Calculations on Cd(NH3)I2 (Cm) with HSE06 hybrid DFT yield a theoretical band gap of 3.10 eV.